[GGA-PBE] Sn2Si2S4Te3Se, two-dimensional crystal: formation energy from the elements = -0.18 eV per atom
[MACE-MPA-0 (machine-learned potential)] Zr2NC (R-3m, No. 166), (11-20) surface, 9.8 Å thin film: E_surf = 2.81 J/m²
[PBE+D3(BJ)] NaAgLi2S2 (P-4m2): ΔH_mix relative to NaLiS (F-43m) and AgLiS (F-43m) = 6.087 meV per atom
[PBE+D3(BJ)] VZrS2Se2 (Pm, No. 6): total magnetic moment per atom = 0.18 μB per atom
[GGA-PBEsol] ZrHfO4 (Pmmn, No. 59), (100) surface, 7.2 Å thin film: ionization potential (IP) = 5.87 eV
[LDA] CrPtTe2 (P-3m1), (11-20) surface, 6.2 Å film: total magnetic moment per atom = 0.78 μB per atom
[r²SCAN] GaIn6As7 (P1, No. 1), neutral Ga_i center, 28-atom supercell: calculated HOMO-LUMO energy gap ΔE_HL = 0.000 eV
[PET-OMat-S (machine-learned potential)] AlInPAs (R3m, No. 160), neutral V_Al center, biaxially strained by -1.5% in the (0001) plane (ordered-cell indices), supercell of 28 atoms, chemical potentials of the pure elements: defect formation energy = 1.66 eV
[r²SCAN] TiHfSi4 (P2_1/m, No. 11), neutral V_Si center (site 2 of 4), supercell size: 24 atoms, reference: pure elements (remark: doubtful: it includes the strain energy of another functional's geometry): defect formation energy = 1.38 eV
[SCAN] MgGeO2 (Pnma, No. 62), (001) surface, 10.1 Å thin film (remark: doubtful: it includes the strain energy of another functional's geometry): E_surf = 0.55 J/m²
[LDA] Pt3SSe5 (Cm), sheet, 2 layers (remark: doubtful): electron affinity (EA) = 4.69 eV
[GGA-PBE] Ni2SbTe2 (P6_3/mmc, No. 194), Mn_Ni center, 25% Mn-doped: mean density of states in a window of roughly ±0.4 eV centred on E_F = 0.588 states/eV per atom, spin polarization near the Fermi level = -6.87 %, total spin moment per cell = 3.086 Bohr magnetons, maximum local spin moment = 3.011 Bohr magnetons
[PBE+D3(BJ)] MgI2O6 (P3, No. 143), neutral Li_i center, supercell size: 27 atoms, reference: pure elements (remark: doubtful): defect formation energy = -1.58 eV
[r2SCAN+D3(BJ)] Zn2PBr (P3m1, No. 156): unit-cell parameter a = 3.964 Å, cell length c = 6.844 Å, D_calc = 4.309 g/cm3, mean nearest-neighbour (NN) spacing = 2.350 Å, mean interlayer distance = 6.844 Å
[LDA] Sc2OSSe (P6_3mc, No. 186), (11-20) surface, 7.1 Å thin film: calculated lowest direct band-gap energy E_dir = 1.831 eV
[GGA-PBEsol] TaLu2AsO8 (Cm, No. 8): electron effective mass = 1.60 m_0